Crystal & Symmetry & System & Theory & Remark & Surface energy [J/m2] & experimental value \\
\hline
FeB-type LaSi & Pnma & (010) surface, 7.9 Å film & r2SCAN meta-GGA & - & 0.87 & - \\
hexagonal SrCuP(11-20) slab & P6$_{3}$/mmc & 4.1 Å film & r2SCAN meta-GGA & doubtful: it includes the strain energy of another functional's geometry & 0.93 & - \\
W3Mo & R-3m & (0001) surface, 5.5 Å film & MACE-MPA-0 (machine-learned potential) & - & 3.69 & - \\
orthorhombic ordered Hf$_{0.5}$Zr$_{0.5}$O$_{2}$(010) slab & Pmmn & 5.3 Å film & DFT-LDA & - & 2.05 & - \\
rhombohedral CdIn$_{4}$As$_{4}$S(11-20) slab & R3m & 8.7 Å film & PET-OMAD-S (machine-learned potential) & - & 0.49 & - \\
tetragonal barium iron arsenide(101) slab & I4/mmm & 11.4 Å film & CHGNet 0.3.0 (machine-learned potential) & - & 0.54 & - \\
tetragonal TaMo$_{4}$(110) slab & I4/m & 5.0 Å film & rev-vdW-DF2 & doubtful: it includes the strain energy of another functional's geometry & 3.46 & - \\
hexagonal tungsten monocarbide (WC) & P6$_{3}$mc & (11-20) surface plane, 9.4 Å film & PET-OMAD-S (machine-learned potential) & - & 2.15 & WC (P-6m2): mean surface energy 2.8 J/m² \\
TiTaSi4 & Amm2 & (010) surface, 5.3 Å film & GGA-PBEsol & - & 2.16 & - \\
tetragonal lithium nitride hydride (Li$_{4}$NH) & I4$_{1}$/a & (110) surface plane, 6.8 Å film & r2SCAN meta-GGA & - & 0.85 & - \\
rock-salt NbC & Fm-3m & (110) surface, 6.3 Å film & GGA-PBEsol & - & 3.38 & NbC (Fm-3m): mean surface energy 2.35 J/m² \\
orthorhombic ditantalum pentoxide (Ta$_{2}$O$_{5}$) & Cmmm & (010) surface plane, 6.6 Å film & GGA-PBE & - & 0.63 & - \\
B1 aluminium nitride(110) slab & - & 21.5 Å film & WC & doubtful: it includes the strain energy of another functional's geometry & 3.38 & - \\
orthorhombic yttrium monoaluminate (YAlO$_{3}$) & Pnma & (100) surface plane, 10.7 Å film & revPBE & doubtful: it includes the strain energy of another functional's geometry & 1.18 & - \\
orthorhombic ZrTiN(100) slab & Cmmm & 13.9 Å film & r2SCAN+SOC & doubtful: it includes the strain energy of another functional's geometry & 2.09 & - \\
Sc4GaN5 & C2/m & (110) surface, 11.9 Å film & PET-OMat-S (machine-learned potential) & - & 2.36 & - \\
rhombohedral sodium metaniobate(11-20) slab & R3c & 10.8 Å film & GGA-PBE & doubtful: it includes the strain energy of another functional's geometry & 0.82 & - \\
D1a MoNi$_{4}$(110) slab & - & 12.2 Å film & DFT-LDA & - & 3.39 & - \\
IrPdSi2 & Pmn21 & (100) surface, 7.0 Å film & GGA-PBE & - & 1.85 & - \\
hexagonal WRh$_{3}$(0001) slab & P6$_{3}$/mmc & 10.8 Å film & BLYP & doubtful: it includes the strain energy of another functional's geometry & 1.66 & - \\
Ga & R-3m & (0001) surface, 6.1 Å film & GGA-PBEsol & - & 0.53 & Ga (Cmce): mean surface energy 0.77 J/m² (293 K) \\
B2 PtAl(110) slab & - & 6.6 Å film & optB88-vdW & doubtful: it includes the strain energy of another functional's geometry & 1.11 & - \\
pyrite cobalt disulphide(001) slab & - & 8.1 Å film & GGA-PBE & doubtful: it includes the strain energy of another functional's geometry & 0.59 & - \\
Ga2S2Te & I41md & (100) surface, 14.5 Å film & r2SCAN+rVV10 & - & 0.70 & - \\